the intermetallic BaCaAu$_{2}$(110) surface [P4/mmm] (film thickness 5.3 Å) was studied in r2SCAN meta-GGA, where its work function φ equals 2.37 eV.

The (110) surface of CaYAuSn [F-43m] (12.9 Å film) was studied in r2SCAN meta-GGA, where its work function φ equals 3.38 eV.